DFT results

Al3 N8 Sc4 Y1 in Pm, No. 6 was studied in SevenNet-l3i5 (machine-learned potential), where its volume equals 10.9 Å^3/atom.
Within MACE-MPA-0 (machine-learned potential), Be1 Ga2 Ti3 in P-3m1, No. 164 is found to have a volume of 14.7 Å^3/atom.